First-principles data

## rhombohedral TiBaO3 in No. 160, Ti-site Au (Au(Ti))
DD-RSH-CAM results
nearest-neighbour Au–O distance, charge state +1: 1.98 Å
off-centre displacement of the Au atom at charge +1: 0.20 Å
nearest-neighbour Au–O distance, charge state -1: 1.99 Å
off-centre displacement of the Au atom at charge -1: 0.17 Å
nearest-neighbour Au–O distance, charge state -2: 2.16 Å
off-centre displacement of the Au atom at charge -2: 0.13 Å

## MgO, Li-H pair (Li(Mg)–H(i)), charge -1, spin 1/2, about C3v symmetry, nucleus: O with 6 Mg at 2.07 to 2.14 Å and 1 H at 2.28 Å, 2.28 Å from the atom with the most spin
r2SCAN on HSE06 geometries results
remark: this charge is never the stable one; in a test radical the isotropic part was over 25% off the all-electron value
isotropic ¹⁷O hyperfine constant A_iso: -29.6 MHz
A_dip(¹⁷O) (A∥ = A_iso + 2A_dip): -6.09 MHz